Within PBEsol on HSE06 geometries, Mn on Ga's site next to Zn on Ga's site in wurtzite GaN in P63mc (charge 0, spin 3/2, about Cs symmetry, nucleus: Ga with 4 N at 1.91 to 2.00 Å, 3.2 Å from the atom with the most spin, mean of 2 alike) (remark: the isotropic part lacks core polarization) is found to have a gallium-69 contact hyperfine constant of 28.6 MHz and a ⁶⁹Ga anisotropic hyperfine parameter b (A∥ = a + 2b) of 1.89 MHz.